With vdW-DF-cx, we obtain for monoclinic AlGaP<sub>2</sub> (space group Cm, No. 8) an average volume per atom of 20.9 Å³/atom.